First-principles data

We ran DD-r²SCAN on the point defect Mg(Hf) in monoclinic HfO2 in No. 14 (net magnetization 1 μB (q = +1), 0 μB (q = 0)) (remark: the same atoms are lower as another defect; such values missed their lab check) and found that its vertical emission energy if radiative (electron capture at charge +1) is 3.88 eV.

When interstitial Cr in ZnTe in F-43m is calculated with DD-RSH-CAM (remark: a lower state may be missing; the guest may have taken a host atom's site; spin-orbit coupling matters here, and is left out; less sure for a partly filled d or f shell; this method missed its lab check), the transition level above valence band (+1/0) is 2.30 eV and the transition level below conduction band (+1/0) is 0.51 eV.

When a free-standing (010) film of 7 cation layers cut from monoclinic (P21/c) ZrO2 (bare) is calculated with HSE06 on r²SCAN+rVV10 geometries (remark: not checked against measurements), the surface energy (mean of both faces) is 1.33 J/m2, the energy relative to the bulk monoclinic (P21/c) phase is 317.7 meV per cation and the magnitude of the difference between its faces' vacuum levels is 0.00 eV.

When the surface step with line direction [011] on the (100) plane of Rh in No. 225 (unreconstructed monatomic step, vicinal (7 -1 1) surface, terrace width 9.3 Å, Rh atom with coordination number 10 (cutoff 3.20 Å)) is calculated with PBEsol, the outward displacement from the bulk site (normal to the vicinal surface) is 0.05 Å, the mean change in its bond lengths from the bulk is -0.3 % and the centre of its occupied d states (relative to the Fermi level) is -2.73 eV.

We ran LAK + Landauer transport on the Σ25 (430)[001] symmetric tilt grain boundary in CsCl-type RhAl (remark: the same calculation in r2SCAN missed its lab check on pure metals' clean boundaries) and found that its specific resistance is 2.11 fΩ m², its mean electron reflection probability is 46.1 % and its Landauer conductance per area is 0.2186 ×10¹⁵ S/m².

When the reaction Al-O-H* + HfCl4 → Al-O-HfCl3* + HCl (next cycle's ligand exchange; following O-H* + AlMe3 → O-AlMe2* + CH4 and then O-AlMe2* + H2O → O-AlMe(OH)* + CH4 and then O-AlMe(OH)* + H2O → O-Al(OH)2* + CH4; the grafted Al is bonded to one O and one OH of the surface) on α-cristobalite SiO2(101) with single silanols (one OH per surface Si) at 4.9 per nm² (1.63 nm² slab cell) is calculated with transition-state theory on r²SCAN+rVV10 (remark: this method missed its lab check on barriers; the products lie above the transition state), the log10 of the rate constant of crossing the barrier in s⁻¹ (from the adsorbed state, 100 °C) is -0.2, the log10 of the rate constant of crossing the barrier in s⁻¹ (from the adsorbed state, 200 °C) is 2.7, the log10 of the rate constant of crossing the barrier in s⁻¹ (from the adsorbed state, 300 °C) is 4.6 and the log10 of the rate constant of crossing the barrier in s⁻¹ (from the adsorbed state, 400 °C) is 5.9.

We ran r²SCAN on a Ga atom (with a share of the trapped electrons; neighbours O at 1.90, 1.90, 2.00 and 2.16 Å; nearest metal In at 2.65 Å; 3.3 Å from the defect) at interstitial H (charge -1; as a hydroxyl; nearest metals Ga at 2.5 Å, Ga at 2.5 Å, Ga at 2.5 Å, In at 2.5 Å and Ga at 3.1 Å) in amorphous indium gallium oxide with an atomic In:Ga ratio of 1:1 (remark: not checked against measurements; a learned potential made the glass; metals trap two of the electrons, and in HSE06 such forms are almost never as stable as charge +1; includes a lasting rearrangement of the glass; without the cell's charged background, about 0.2 eV higher per unit of positive charge; with the core hole its sign may differ) and found that its initial-state Ga 1s binding-energy shift (relative to its element's mean in the defect-free film) is 0.12 eV and its initial-state Ga 1s binding-energy shift (relative to the same atom without the defect) is 0.18 eV.

We ran PBEsol ΔSCF on r²SCAN+rVV10 geometries on a surface O atom (bonded to H and 2 Al; donating an H bond to O; 3.0 Å below the adsorbate-free surface's top heavy atom) beside reacted F2 (split into 2 × F (on Al)) on amorphous Al2O3 with 7.2 OH per nm² (coverage 0.90 per nm²) (remark: its lab check passed, but had no case like this; one small patch, and a learned potential made the glass; the surface is metastable, as it has a lower form; other products may be lower) and found that its core-level O 1s binding energy (from the vacuum level of the adsorbate-free surface, calibrated to one measured line) is 537.05 eV and its core-level O 1s binding-energy shift (relative to the substrate's own line) is 1.01 eV.